DFT results

Within GGA-PBEsol, an isolated Co adatom on Ru(0001) whose top layer contains Ta at a fraction of 1/4 (remark: the same calculation in r2SCAN+rVV10 missed its lab check on metal adatoms; the added element's arrangement is assumed) is found to have an adsorption energy referenced to the isolated gas-phase atom (negative if bound) of -5.088 eV.